We ran SOGGA on ZnNiPtHf (space group #216) and found that its formation energy from the elements is -0.65 eV/atom.
We ran GGA-PBEsol on IrAgCu3 (space group Cm) (remark: doubtful: it relaxed to a cell whose proportions differ from the given one's by over 8%) and found that its formation energy from the elements is 0.11 eV/atom.
We ran BEEF-vdW on ZnNiVTi$_{3}$ (space group #44) and found that its formation energy from the elements is -0.14 eV/atom.
We ran PET-OMAD-S (machine-learned potential) on PtIrSi (space group F-43m) and found that its formation energy from the elements is -0.70 eV/atom.
We ran vdW-DF3-opt1 on Ga$_{2}$AgHf (space group #123) and found that its formation energy from the elements is -0.33 eV/atom.
We ran r2SCAN+SOC on Pb4ZnS3Se2 (space group I4mm) (remark: doubtful: it includes the strain energy of another functional's geometry) and found that its formation energy from the elements is -0.53 eV/atom.
When Pt2Ge (space group P63/mmc) is calculated with r2SCAN+rVV10, the formation energy from the elements is -0.21 eV/atom.
We ran N12 on ordered In$_{0.5}$Ga$_{0.5}$Se (space group #31) (remark: doubtful: it relaxed to a cell whose proportions differ from the given one's by over 8%) and found that its formation energy from the elements is -0.41 eV/atom.
When Al$_{2}$Ag$_{4}$TiSc (space group #123) is calculated with PET-OMat-S (machine-learned potential), the formation energy from the elements is -0.22 eV/atom.
We ran HSE on CoRu$_{2}$ (space group #15) (remark: doubtful: the cell isn't fully relaxed) and found that its formation energy from the elements is 0.12 eV/atom.
We ran r2SCAN+D3(BJ) on YClI$_{2}$ (space group #12) and found that its formation energy from the elements is -2.16 eV/atom.
When In4GaAl3Sb8 (space group I-4m2) is calculated with GGA-PBEsol, the formation energy from the elements is -0.09 eV/atom.